Simulation summary

Within PBEsol, a neutral Si interstitial in fluorite-type CoSi2 (space group Fm-3m) (24-atom cell, Co-rich) (remark: doubtful: it includes the strain energy of another functional's geometry) is found to have a defect formation enthalpy ΔHf of 2.3 eV.